Calculated properties

r²SCAN gives triclinic SrAg₂ZnF₈ (P1̄, No. 2) a bulk modulus K of 51 GPa. r²SCAN+rVV10 gives monoclinic C₁₅H₂₃NO (C2, No. 5) a bulk modulus K of 10 GPa. r²SCAN gives tetragonal AuAsO₄ (I4̄, No. 82) a bulk modulus K of 58 GPa. r²SCAN gives hexagonal HfCuZn (P6̄2m, No. 189) a bulk modulus K of 140 GPa. r²SCAN gives orthorhombic Ti₄Zn₃Ga (Pmmm, No. 47) a bulk modulus K of 117 GPa. r²SCAN gives orthorhombic zirconium disilicide (Pnma, No. 62) a bulk modulus K of 118 GPa. r²SCAN predicts that monoclinic Ag₄SF₄ (C2/m, No. 12) has a bulk modulus K of 62 GPa. r²SCAN gives tetragonal Ta₃Mn₂Ru (P4/mmm, No. 123) a bulk modulus K of 263 GPa. r²SCAN gives AlVO4 (Pnc2) a bulk modulus K of 215 GPa. r²SCAN gives orthorhombic LaRhGa₂Si (Imm2, No. 44) a bulk modulus K of 109 GPa. r²SCAN gives tetragonal GdMg (P4/mmm, No. 123) a bulk modulus K of 41 GPa. r²SCAN predicts that orthorhombic NdPd₂Si (Pnma, No. 62) has a bulk modulus K of 125 GPa.